Computed values

[r2SCAN+rVV10] Sn monomer on Rh(100) (remark: this method missed its lab check on barriers; the program warned about an electronic state): hopping diffusion barrier in the easiest direction = 0.753 eV
[DFT-HSE06] bixbyite indium oxide (Ia-3), point defect Ir_In, charge +1, spin 1/2, on the In site with 6 O at a mean 2.18 Å, about Ci symmetry, nucleus: In with 6 O at 2.13 to 2.26 Å, 3.35 Å from the atom with the most spin, mean of 2 alike: quadrupole coupling eQVzz/h of ¹¹⁵In = 155 MHz, field-gradient asymmetry η = 0.58, net spin on the atom (in its Voronoi cell) = -0.001 electrons, net s spin on the atom (in its PAW sphere) = -0.001 electrons
[r2SCAN+rVV10] W monomer on a monolayer of Ru strained pseudomorphically to Ir(111) (remark: not checked against measurements; the program warned about an electronic state; the added element's arrangement is assumed): hopping diffusion barrier in the easiest direction = 0.647 eV
[DFT-r2SCAN] Os2Al3 (I4/mmm), free-standing 1.27 nm thick (101) film, 21 atomic layers, both faces Al-terminated and cut 0.59 Å above the next Al layer (remark: not checked against measurements; magnetic here, unlike the bulk, perhaps spuriously): excess energy over the bulk crystal (0 K, surplus atoms referred to Al metal) = 0.246 eV/atom, excess energy per nominal surface area (0 K, surplus atoms referred to Al metal) = 1.84 J/m²
[r2SCAN ΔSCF] zinc-blende Si0.5Ge0.5, (Sb_Si + F_i) complex, an ordered alloy, charge 0, atom: F with 1 Si at 1.85 Å, part of the defect (remark: such values missed their lab check, which had only other elements; one k-point can split like atoms by about 0.3 eV): core-level F 1s binding-energy shift (relative to interstitial F at charge -1) = 0.37 eV, initial-state part of the F 1s shift (relative to interstitial F at charge -1) = 0.33 eV, final-state (screening) part of the F 1s shift (relative to interstitial F at charge -1) = 0.04 eV
[HSE06 on r2SCAN geometries] a-InZnO (In:Zn = 2:1), In atom (with a share of the trapped electrons; neighbours O at 2.11, 2.22, 2.35 and 2.47 Å; nearest metal In at 2.85 Å; 1.99 Å from the defect) at an O vacancy holding one H (charge -1; as H on metal; the missing O was bonded to 3 In; nearest metals In at 1.9 Å, In at 2.0 Å, In at 2.7 Å, Zn at 3.0 Å and Zn at 3.1 Å) (remark: such values missed their lab check, which had only other elements; a learned potential made the glass; it may ionize in a larger cell; metals trap two of the electrons, and in HSE06 such forms are almost never as stable as charge +1): quadrupole coupling C_Q of ¹¹⁵In = -294 MHz, field-gradient asymmetry η = 0.81
[transition-state theory on rev-vdW-DF2 with r2SCAN+rVV10's prefactor] a single Ag adatom on monolayer WSe2 under 1.5% of biaxial tension (remark: the same calculation in r2SCAN+rVV10 missed its lab check on barriers; only a scale, as the barrier is under 3 kT): rate per path of hopping in the easiest direction (25 °C) = 8.4e+10 s⁻¹, rate per path of hopping in the easiest direction (100 °C) = 1.3e+11 s⁻¹, rate per path of hopping in the easiest direction (250 °C) = 2.3e+11 s⁻¹, rate per path of hopping in the easiest direction (400 °C) = 3.1e+11 s⁻¹
[RPBE//rev-vdW-DF2] elementary step CH2OH* → CH2* + OH* on RuAl(110) with mixed Al/Ru termination (remark: not checked against measurements): reaction energy (each species adsorbed separately) = -0.95 eV
[PBEsol on r2SCAN geometries] an extra Bi atom in amorphous W39Si23N38, relaxed from the largest voids, mean over sites (remark: the same calculation in r2SCAN missed its lab check; a learned potential made the glass; an estimate, as the glass settled further at some sites; the glass settled further at some sites; single hops understate the barrier to diffusion): solution energy at the easiest hop's saddle (against bulk Bi) = 3.46 eV
[r2SCAN+rVV10] ordered GeSe0.25S0.75 (P-1), point defect Li_Ge, an ordered alloy, on the 2i site with 3 S neighbours at a mean 2.44 Å: distance from the Li atom to its nearest neighbour, S (charge -1) = 2.41 Å, displacement of the Li atom from the lattice site (charge -1) = 0.28 Å
[HSE06 on r2SCAN+rVV10 geometries] slab model of the orthorhombic Pca21 HfO2 (011) surface (free-standing, 8 cation layers), polar axis c, at -1.5% biaxial strain, with 1 × (OH⁻ added on the positive face and H⁺ added on the negative face) per 36 Å² cell (remark: not checked against measurements; the bare film is only metastable): energy change from the bare film (per pair of charges put on the faces, taking up H2O, negative if favorable) = -3.512 eV
[DD-PBE0 on HSE06 geometries] 4H-silicon carbide (P63mc), defect pair of Be replacing Si and vanadium replacing Si, 4H polytype, charge -2, spin 1/2, on the hexagonal site of Si and the quasi-cubic site of Si, about Cs symmetry, nucleus: Be with 4 C at 1.88 to 1.96 Å, part of the defect, 2.9 Å from the atom with the most spin: isotropic ⁹Be hyperfine coupling a = 0.65 MHz, axial ⁹Be hyperfine coupling b (A∥ = a + 2b) = -0.41 MHz, quadrupole coupling eQVzz/h of ⁹Be = 0.48 MHz, net spin on the atom (in its Voronoi cell) = -0.005 electrons
[DFT-HSE06] rutile tin dioxide (P42/mnm), (Sb_Sn + Zn_Sn) complex, charge 0, spin 1/2, about Cs symmetry, nucleus: Sn with 6 O at 1.99 to 2.16 Å, 2.16 Å from the atom with the most spin (remark: the isotropic part lacks core polarization): principal ¹¹⁹Sn hyperfine value (smallest in size) = 107 MHz, principal ¹¹⁹Sn hyperfine value (middle in size) = 112 MHz, principal ¹¹⁹Sn hyperfine value (largest in size) = 128 MHz
[RPBE] Co diffusion along the coincidence interface of Cu(111) with Al-terminated α-Al2O3(0001), matched at 13:4 surface cells, rotated by 13.9°, Al2O3 strained by -4.2% and -4.2% (remark: the same calculation in r2SCAN missed its lab check; an idealized interface; the cell's two interfaces act on each other across the thin layer): segregation energy from its most stable site in bulk Cu (negative if bound) = -0.38 eV
[r2SCAN+rVV10] slab model of the orthorhombic Pca21 HfO2 (111) surface (free-standing, 6 cation layers), polar axis c, with 1 × (OH⁻ added on the positive face and H⁺ added on the negative face), doped with 2 Al for Hf and 1 O vacancy per 45 Å² cell, dopants in the middle layers (remark: not checked against measurements; the doped film is only metastable): mean effective coordination number of Al = 4.4, mean bond length of Al = 1.846 Å, mean Bader charge of Al = 2.51 e, shortest distance from Al to Al = 5.02 Å, shortest distance from Al to O vacancy = 2.20 Å, mean change in the bond vectors far from the dopants = 0.08 Å
[DFT-r2SCAN] Zn-segregated Mo(110)/Ti(0001) coincidence interface, most stable site, one solute atom per 1.05 nm², matched at 15:14 surface cells, rotated by 0.4°, Ti strained by 1.4% and -0.6% (remark: an idealized interface, with no sites tried inside the Ti; the partner has distorted): shortest Zn-Ti distance from the solute = 2.63 Å, shortest Zn-Mo distance from the solute = 2.69 Å, Hirshfeld magnetic moment of the Zn solute = 0.01 μB, Voronoi volume of the Zn solute = 16.0 Å³
[BEEF-vdW on rescaled rev-vdW-DF2 geometries] one Rh atom filling a single Ti vacancy 5.1 Å beneath the Si/Ti-terminated (210) facet of TiSi, axes b < c < a (remark: the same calculation in rev-vdW-DF2 missed its lab check on pure metals): substitution energy (Rh taken from solid Rh, Ti returned to solid Ti) = 1.13 eV
[RPBE at r2SCAN's lattice] wurtzite ZnO (P63mc), N on O's site next to a vacancy of O, charge +1, Cs symmetry, local vibrational mode: the highest of 3 found about its light atoms (remark: its lab check passed, but had no case like this): harmonic wavenumber = 698 cm-1
[transition-state theory with Eckart tunneling on ωB97M-V//ωB97X-D3(BJ)] gas-phase ligand exchange between Pt(CH3)F5 and Al(CH3)3 to form Pt(CH3)2F4 and Al(CH3)2F (remark: not checked against measurements; in ωB97M-V at 300 °C it's limited by collisions, so only an upper bound; a species has a lower, rearranged form; a lower saddle may exist; needs a change of spin, so may be far slower; overstated, as the saddle lies below the reactants; the pair may be trapped as a complex; a path in another spin may be far faster; strong spin-orbit coupling is left out; a species is a high-lying triplet, not what would really form): log10 of the rate constant in cm³ molecule⁻¹ s⁻¹ (100 °C, triplet path, high-pressure limit) = -9.5, log10 of the rate constant in cm³ molecule⁻¹ s⁻¹ (200 °C, triplet path, high-pressure limit) = -9.5, log10 of the rate constant in cm³ molecule⁻¹ s⁻¹ (300 °C, triplet path, high-pressure limit) = -9.4, log10 of the rate constant in cm³ molecule⁻¹ s⁻¹ (400 °C, triplet path, high-pressure limit) = -9.4
[r2SCAN ΔSCF on r2SCAN+rVV10 geometries] bare cubic TaN(100), distorted, Cl atom (bonded to W, and to Ta of the surface; Cl-W 2.43 Å, Cl-surface Ta 2.41 Å; one of 2 alike) of intact adsorbed WCl5, coverage 0.65 per nm² (remark: its lab check passed, but had no case like this; the thin slab distorts; the surface is metastable, as it has a lower form; the slab is probably too thin, so it may be 0.4 eV off): core-level Cl 2p3/2 binding energy (from the Fermi level, calibrated to one measured line) = 199.46 eV
[rev-vdW-DF2//r2SCAN+rVV10] AsH3 adsorbed on a freestanding MoS2 monolayer with one S vacancy per 16 top-layer S sites, coverage 0.72 per nm², intact (remark: not checked against measurements): adsorption energy (negative if bound) = -0.24 eV
[DFT-PBEsol] Sn diffusion along the coincidence interface between Cu (111) and the O-terminated (0001) face of α-quartz SiO2, matched at 4:1 surface cells, rotated by 0°, SiO2 strained by 2.8% and 2.8% (remark: the same calculation in r2SCAN missed its lab check; an idealized interface): energy of the substitutional Sn above the most stable state of Sn there = 0.23 eV, energy of the pair of substitutional Sn and a vacancy on Cu sites above the most stable state of Sn there = 0.00 eV, energy of the Sn interstitial or interstitialcy above the most stable state of Sn there = 0.39 eV
[r2SCAN+rVV10] α-cristobalite SiO2(101) with 4.9 single silanols per nm², band of the Ru-C stretch of CH bonded to two C and Ru (one mode per cell) at the reacting site before the step O-Ru(C5H5)* + H2O + H2O → O-Ru(OH)* + CpH + H2O (earlier: RuCp2 binds at O-H and loses Cp as CpH), 1.6 nm² cell (remark: such values missed their lab check in r2SCAN+rVV10; less sure, as it couples to atoms that were held): harmonic wavenumber = 457 cm-1, harmonic wavenumber with D in place of H = 432 cm-1
[DFT-HSE06] interstitial H in amorphous In-W-Zn oxide (In:W:Zn = 3:1:2), 155-atom sample no. 1, Fermi level at the conduction band minimum, against ½H2 (remark: a learned potential made the glass; not checked against measurements): formation energy at the most stable site (charge +1) = -0.51 eV, formation energy at the most stable site (charge -1, counting only the hydride at -1) = 0.17 eV